methylated a-SiO2 slab modeling SiOCH, bearing 2.8 Si-CH3 groups and 1.4 OH groups per nm², reaction O-H* + Ru(EtCp)(dmpd) → O-Ru(dmpd)* + EtCpH (Ru(EtCp)(dmpd) = (2,4-dimethylpentadienyl)(ethylcyclopentadienyl)ruthenium), 1.45 nm² cell by r2SCAN+rVV10 (remark: not checked against measurements; one patch of a glass that a learned potential made; the slab may have a lower form) => reaction energy (from the separated reactants to the adsorbed products) 0.25 eV, reaction energy (from the separated reactants to the separated products) 1.85 eV, desorption energy of the gaseous product 1.60 eV